Calculated properties

crystal & symmetry & system & functional & remark & result \\
\hline
MgTe2Zn & I-42d, No. 122 & point defect V_Zn & r²SCAN+rVV10 with HSE06 band edges & further charges may be stable & charge-state transition level (−/2−) referenced to the VBM 1.14 eV; charge-state transition level (−/2−) under the CBM 1.65 eV \\
ZrO2 & P42/nmc & interstitial Ni & DD-RSH-CAM & further charges may be stable & PL FWHM (300 K, hole capture, initial charge +1) 0.77 eV \\
C & Fd-3m, No. 227 & Ag interstitial migration, diamond-cubic, q=+1 & HSE06 & - & energy barrier for three-dimensional migration 3.83 eV \\
Al8As7Sb & F-43m, No. 216 & neutral point defect V_Al, site 16e at 0.13 0.13 0.13, Al-rich & r²SCAN & - & formation energy E_f 3.71 eV \\
MnNiO8Se2 & P-3m1, No. 164 & (10-12)-oriented surface, top layer O, then 2 O & r²SCAN+U & - & energy of filled surface states above the top of the valence band 0.67 eV; empty surface state depth below E_C 0.15 eV; average surface stress (f_xx + f_yy)/2 (positive in tension) 1.1 N/m \\
Cu2Ge2Sm & I4/mmm, No. 139 & (103)-oriented surface, top layer Cu, then Ge & r²SCAN & - & average surface stress (f_xx + f_yy)/2 (positive in tension) 0.3 N/m \\
Si & - & nearest-neighbor S_Si–Pt_Si pair & HSE06 & another spin is within 0.1 eV & spin magnetic moment in the 0 charge state 2 μ_B \\
Al2Te5 & C2/m, No. 12 & (20-1)-oriented surface, top layer Te, then Te and Al & r²SCAN+rVV10 & - & energy per unit area to cleave the crystal 18.1 meV Å⁻²; average surface stress (f_xx + f_yy)/2 (positive in tension) 0.0 N/m \\
AsInLi4O6 & C2, No. 5 & point defect Si_As, in the growth that favours it most & r²SCAN with HSE06 band edges & further charges may be stable & defect formation energy with E_F halfway between the VBM and CBM 0.37 eV \\
Hf0.5Zr0.5SiO4 & I41/amd & random alloy & r²SCAN & - & enthalpy of formation -3.44 eV atom⁻¹ \\
calcium-ferrite-type CaCo2O4 & - & point defect H_i, in the growth that favours it most & r²SCAN with HSE06 band edges & - & formation energy at the VBM for charge state +1 -0.23 eV; formation energy at the VBM for charge state 0 1.86 eV \\
Hf0.938V0.062O2 & P21/c & random alloy & r²SCAN & - & atomic volume 11.4 Å3/atom \\
AlB2-type B2Ho & - & (0001)-oriented surface, top layer a half layer of Ho, then 2 B & r²SCAN & - & change in distance of the outermost Ho atoms from the slab midplane on relaxation -0.19 angstrom \\
C6H4Cl2N2NiS & Pmma & - & r²SCAN+rVV10 & - & computed bandgap in the monolayer limit 1.55 eV; computed monolayer direct band gap 1.84 eV \\
Ba4Zr3O10 & I4/mmm & interstitial Zr & r²SCAN with HSE06 band edges & - & E_ZPL (hole capture, initial charge +3) 4.14 eV; lattice relaxation energy for hole capture by the +3 charge state 1.24 eV; average vibrational quantum for hole capture by a center of charge +3 58 meV; lower bound on the HR factor for hole capture at charge +3 21.5; classical energy barrier for hole capture by multiphonon emission at charge +3 1.70 eV; peak photon energy emitted if hole capture by the +3 charge state is radiative 2.90 eV \\
HgMgP4Sn2 & I-4, No. 82 & point defect V_Sn, site 2d at 0 0.5 0.75, in the growth that favours it most & r²SCAN+rVV10 with HSE06 band edges & - & defect formation energy with E_F halfway between the VBM and CBM 1.78 eV \\